r2SCAN with HSE06's shift predicts that amorphous silicon aluminum oxynitride (Si0.58Al0.42O1.347N0.296) (remark: a learned potential made the glass) has a calculated Tauc gap of 5.98 eV and a refractive index at 633 nm of 1.656.
DFT (r2SCAN) predicts that amorphous Si0.71Ta0.29O2.15 (remark: a learned potential made the glass) has a calculated gap with tail states of 4.18 eV.
r2SCAN with HSE06's shift gives amorphous Te0.66S0.29Ag0.05 (remark: a learned potential made the glass; this method failed a lab check: Tauc gap, between like materials) a calculated Tauc gap of 0.473 eV.
DFT (r2SCAN) predicts that amorphous Ti72Si28 oxide (remark: a learned potential made the glass) has a static dielectric constant of 16.4.
DFT (r2SCAN) gives amorphous Co0.54B0.21Fe0.17Ta0.08 (remark: a learned potential made the glass) a density of 9.266 g/cm³, a mean coordination of 12.2, a mean bond length of 2.454 Å and a formation energy of -0.0224 eV/atom.
DFT (r2SCAN) gives amorphous aluminum silicon hafnium oxynitride (Al0.42Si0.38Hf0.2O0.99N0.533) (remark: a learned potential made the glass) a static dielectric constant of 10.0.
r2SCAN with HSE06's shift gives amorphous Te0.53Se0.3Ge0.1Ga0.07 (remark: a learned potential made the glass) a refractive index at 1550 nm of 3.682.
DFT (r2SCAN) predicts that amorphous BCH (atomic ratio B:C:H = 15:39:46, 2.179 g/cc) (remark: a learned potential made the glass) has a static dielectric constant of 6.71.
r2SCAN+rVV10 predicts that amorphous Zn0.69W0.17Ga0.14O1.41 (remark: a learned potential made the glass) has a density of 5.878 g/cm³, a Young's modulus of 72.2 GPa, a mean coordination of the cations of 4.43, a mean bond length of 1.948 Å and a formation energy of -1.82 eV/atom.
r2SCAN with HSE06's shift gives amorphous Si0.42Ti0.35Ta0.23O2.12 (remark: a learned potential made the glass) a calculated Tauc gap of 4.56 eV and a refractive index at 633 nm of 1.881.
DFT (r2SCAN) predicts that amorphous silicon aluminum strontium zirconium oxynitride (Si0.31Al0.23Sr0.23Zr0.23O0.76N0.597) (remark: a learned potential made the glass) has a static dielectric constant of 12.2.
r2SCAN+rVV10 predicts that amorphous Hf0.42Ti0.31Al0.15Zr0.12O1.93 (remark: a learned potential made the glass) has a density of 6.499 g/cm³, a Young's modulus of 137 GPa, a mean coordination of the cations of 5.94, a mean bond length of 2.027 Å and a formation energy of -3.51 eV/atom.
r2SCAN+rVV10 predicts that amorphous La0.33Si0.28Hf0.21Sr0.18O1.66 (remark: a learned potential made the glass) has a density of 5.665 g/cm³, a Young's modulus of 79.2 GPa, a mean coordination of the cations of 5.95, a mean bond length of 2.268 Å and a formation energy of -3.49 eV/atom.
DFT (r2SCAN) predicts that amorphous Ge48Sb9Si5Se38 (remark: a learned potential made the glass) has a static dielectric constant of 21.1.
DFT (r2SCAN) predicts that amorphous SnInGaOx (Sn:In:Ga = 71:20:9) (remark: a learned potential made the glass) has a static dielectric constant of 15.5.
r2SCAN+rVV10 gives amorphous Hf0.81Sr0.1Y0.09Ox (remark: a learned potential made the glass) a density of 8.342 g/cm³, a Young's modulus of 124 GPa, a mean coordination of the cations of 6.33, a mean bond length of 2.178 Å and a formation energy of -3.71 eV/atom.
DFT (r2SCAN) predicts that amorphous zirconium silicon oxynitride (Zr0.69Si0.31O1.634N0.244) (remark: a learned potential made the glass) has a static dielectric constant of 16.4.
r2SCAN+rVV10 gives amorphous Si oxynitride with 83% N (remark: a learned potential made the glass) a density of 2.958 g/cm³, a Young's modulus of 230 GPa, a mean coordination of the cations of 4.01, a mean bond length of 1.727 Å and a formation energy of -1.33 eV/atom.
r2SCAN+rVV10 gives amorphous Sn0.49Zn0.26Al0.18In0.07O1.62 (remark: a learned potential made the glass) a density of 5.962 g/cm³, a Young's modulus of 121 GPa, a mean coordination of the cations of 5.29, a mean bond length of 2.020 Å and a formation energy of -1.97 eV/atom.
r2SCAN+rVV10 predicts that amorphous Hf0.56Ti0.24Sr0.2O1.8 (remark: a learned potential made the glass) has a density of 6.991 g/cm³, a Young's modulus of 112 GPa, a mean coordination of the cations of 6.18, a mean bond length of 2.177 Å and a formation energy of -3.59 eV/atom.
DFT (r2SCAN) predicts that amorphous S0.39Si0.35Ge0.26 (remark: a learned potential made the glass) has a static dielectric constant of 11.9.
r2SCAN with HSE06's shift predicts that amorphous Hf42Si30Al28 oxide (remark: a learned potential made the glass) has a calculated Tauc gap of 5.95 eV and a refractive index at 633 nm of 1.797.
a learned potential gives amorphous Se0.578Te0.272Si0.15 a density of 4.192 g/cm³, a number density of 29.85 atoms/nm³ and a mean coordination of 2.342.
DFT (r2SCAN) predicts that amorphous Al0.65Na0.35O1.15 (remark: a learned potential made the glass) has a static dielectric constant of 7.22.
r2SCAN with HSE06's shift predicts that amorphous Y0.5Zr0.5O1.75 (remark: a learned potential made the glass) has a calculated Tauc gap of 5.22 eV and a refractive index at 633 nm of 2.101.
DFT (r2SCAN) predicts that amorphous Si0.63Li0.25Na0.12O1.45 (remark: a learned potential made the glass) has a static dielectric constant of 5.34.
DFT (r2SCAN) gives amorphous Si0.78P0.16Al0.06Ox (remark: a learned potential made the glass) a static dielectric constant of 3.77.
DFT (r2SCAN) gives amorphous LaAlOx (La:Al = 83:17) (remark: a learned potential made the glass) a static dielectric constant of 23.6.
r2SCAN+rVV10 predicts that amorphous silicon aluminum oxynitride (Si0.85Al0.15O0.733N0.794) (remark: a learned potential made the glass) has a density of 2.861 g/cm³, a Young's modulus of 178 GPa, a mean coordination of the cations of 4.03, a mean bond length of 1.718 Å and a formation energy of -1.91 eV/atom.
r2SCAN with HSE06's shift predicts that amorphous La0.89Hf0.11Ox (remark: a learned potential made the glass) has a calculated Tauc gap of 4.93 eV and a refractive index at 633 nm of 2.085.
DFT (r2SCAN) gives amorphous Sn0.52In0.31Si0.11Ga0.06O1.81 (remark: a learned potential made the glass) a static dielectric constant of 12.9.
a learned potential gives amorphous SiTiOx (Si:Ti = 93:7) a density of 2.211 g/cm³, a number density of 64.99 atoms/nm³ and a mean coordination of the cations of 4.016.